formula  space group  case  functional  remark  result
HfYB4  Immm  -  r²SCAN  -  mean atomic volume 10.9 Å³ per atom
Cd3MgS2Se2  R-3m  -  MACE-MPA-0 (machine-learned potential)  -  minimum optical phonon frequency ω_min at the Γ point (imaginary modes negative) 40.63 1/cm
ZrGe  Cmcm  (001) plane strained biaxially by +3%  GGA-PBEsol  -  DOS within ~0.2 eV of E_F 0.345 states/eV per atom; average v_F 4.258 10⁵ m/s; strain energy 22.87 meV/atom; average in-plane stress (tensile positive) 6.365 GPa
AlSiP  R3m  -  LDA  -  mean atomic volume 20.2 Å³ per atom
Al2In3AsSb4  R3m  using the In3Ga2AsSb4 cell parameters  r²SCAN  -  theoretical electronic band gap 0.00 eV
Al2GaP3  Imm2  -  LDA  -  formation energy per atom -0.57 eV/atom
SnGeSi  P-3m1  -  MACE-MPA-0 (machine-learned potential)  without LO-TO splitting  top zone-centre optical mode 361 1/cm
InKCs2Br4  P2/m  external pressure of 1.5 GPa  TASK  -  theoretical min. direct gap 4.665 eV